Calculated properties

YCo (#62) | r2SCAN | yttrium 4d density of states at the Fermi energy per eV per yttrium atom 0.50 | cobalt 3d density of states at the Fermi energy per eV per cobalt atom 0.43
YIrGa (#62) | r2SCAN | incompressibility 133 GPa
Y3CuSe2 (#12) | r2SCAN | density of states at the Fermi level 0.61 per eV per atom
ScIr3 (I4/mmm) | r2SCAN | volume 15.1 Å³ per atom
MgVPd2 (#123) | r2SCAN | calculated band gap 0.00 eV
AgAuO2 (#14) | r2SCAN | C44 24.9 GPa | C55 19.6 GPa | C66 42.3 GPa | C15 6.2 GPa | C25 -1.9 GPa | C35 -24.1 GPa
perovskite YTiO3 (#62) | r2SCAN+U | E_VBM − E_VBM(opposite spin) 3.06 eV | energy of the other spin channel's band edge above the conduction band minimum 0.53 eV
MnNiAs2 (#31) | r2SCAN | maximum spin moment within an atomic sphere 3.39 μ_B | energy of the lowest competing magnetic order relative to the lowest altermagnetic order -53 meV per magnetic atom
SrRu2Ga3 (#63) | r2SCAN | unscreened Drude plasma energy 3.36 eV | smallest principal Drude plasma energy ħω_p 2.46 eV | position of the lowest plasmon resonance 14.67 eV | plasmonic quality factor −ε_1/ε_2 at 633 nm 0.50 | solar absorptance at zero transmittance 41 % | light transmittance τ_v of a 10 nm layer 43 %
weberite-type La3TaO7 (Cmcm) | r2SCAN | mean Bader atomic volume of lanthanum 18.5 Å^3 | mean Bader atomic volume of tantalum 9.2 Å^3 | mean Bader atomic volume of oxygen 14.7 Å^3
FrSbF6 (#148) | r2SCAN+SOC | energy separation of the spin-split valence bands 0.00 meV | VB spin-splitting coefficient α 0.00 eV Å | spin splitting of the conduction band 0.00 meV | spin-splitting strength α in the conduction band 0.00 eV Å
Y2Ni4CuAs3 (#115) | r2SCAN (remark: metallic, and in good metals electrons carry most of the heat) | bulk modulus divided by modulus of rigidity 2.83 | longitudinal sound velocity v_L 5.22 km/s | v_t 2.56 km/s | average acoustic velocity 2.87 km/s | Debye temperature θ_D 344 K | theoretical minimum κ_L 0.93 W/m-K
C9H14CdKN3O10 (#2) | r2SCAN+rVV10 shifted to the HSE06 gap | refractive index at 589 nm in a direction 37° from the b axis 1.58 | index of refraction at 589 nm for light polarized 43° from the c-axis 1.66 | index of refraction at 589 nm for light polarized 49° from the c-axis 1.70
Eu3Pd4P4 (#47) | r2SCAN | mean Bader atomic volume of europium 18.4 Å^3 | mean Bader atomic volume of palladium 19.2 Å^3 | mean Bader atomic volume of phosphorus 19.2 Å^3
Sc2TaPt9 (#123) | r2SCAN | L* 81 | a* value -3 | CIE 1976 b* coordinate -1 | CIE 1976 a,b chroma 3
Ca4Mg (#87) | r2SCAN | electric field gradient (EFG) V_zz at calcium nuclei -0.48 ×10²¹ V/m² | η_Q(Ca) 0.64 | unsigned quadrupole coupling constant (QCC) of Ca 0.471 MHz | highest zero-field quadrupole resonance frequency of the Ca nuclei 0.096 MHz | electric field gradient (EFG) V_zz at magnesium nuclei -0.10 ×10²¹ V/m² | η_Q(Mg) 0.00